DFT results

When Ru2RhNi2Ga5 [R-3m] (+1% uniaxial deformation along [0001]) is calculated with OFR2, the reflectivity at 589 nm is 47.64 %, the refractive index n (λ = 589 nm) is 2.837, the extinction coefficient κ (λ = 589 nm) is 2.637, the refractive index n (λ = 193 nm) is 2.555 and the extinction coefficient κ (λ = 193 nm) is 2.384.
When Al5InP2As4 [P3m1] is calculated with SCAN, the calculated minimum direct band gap is 1.716 eV.
We ran DFT (PBEsol) on Y2Ni3InGe4 [P-4m2] and found that its bulk modulus B_0 is 117 GPa.
We ran OFR2 on Zn3Sb2 [C2/m] and found that its electronic density of states near the Fermi level (within about 0.2 eV) is 0.036 states/eV per atom.
When YSc3In2N6 [Amm2] is calculated with DFT (r2SCAN), the first-shell In bond distance (max.) is 2.406 Å.
We ran PET-OMat-S (machine-learned potential) on FeNbO3 [R-3c] and found that its modulus of rigidity (Hill average) is 46.61 GPa, its Hill-averaged Young's modulus is 128.8 GPa, its single-crystal elastic constant C11 is 303.6 GPa, its single-crystal elastic constant C12 is 165.2 GPa, its single-crystal elastic constant C13 is 155.1 GPa and its single-crystal elastic constant C33 is 173.1 GPa.
We ran DFT (r2SCAN) on Cd3Hg2ZnTe6 [Cm] (+3% (001) biaxial strain, out-of-plane dimension fixed) (remark: doubtful) and found that its elastic strain energy is 16.27 meV per atom.
When CaMg2S3 [Immm] is calculated with DFT (PBEsol), the V/N is 19.1 Å³ per atom.
When MnGa2SbO8 [Cmmm] is calculated with PET-OMat-S (machine-learned potential), the V/N is 10.8 Å³ per atom.
We ran WC on Li9NTe3 [Pm-3m] and found that its modulus of rigidity (Hill average) is 25.53 GPa, its Hill-averaged Young's modulus is 61.14 GPa, its single-crystal elastic constant C11 is 63.14 GPa, its single-crystal elastic constant C12 is 18.94 GPa and its single-crystal elastic constant C44 is 28.11 GPa.
We ran PET-OMat-S (machine-learned potential) on TiNi2In [P4/mmm] (remark: without LO-TO splitting) and found that its highest optical phonon frequency at Γ is 259 cm⁻¹.
When Sr3CoPtO6 [R-3c] is calculated with DFT (PBEsol), the V/N is 13.3 Å³ per atom.
When Pb2HgZn2Te5 [R3m] is calculated with MACE-MPA-0 (machine-learned potential), the formation energy is -0.31 eV per atom.
We ran DFT (PBEsol) on Li5Ir6Al [Immm] and found that its electronic density of states near the Fermi level (within about 0.4 eV) is 0.855 states/eV per atom.
We ran DFT (r2SCAN) on Sc4C3P [R-3m] and found that its formation energy is -0.65 eV per atom.
When Ge5S2SeTe2 [I4mm] is calculated with DFT (LDA) (remark: doubtful: the gap is so narrow that the bands may be inverted), the directionally averaged hole effective mass (harmonic mean) is 0.137 m_0.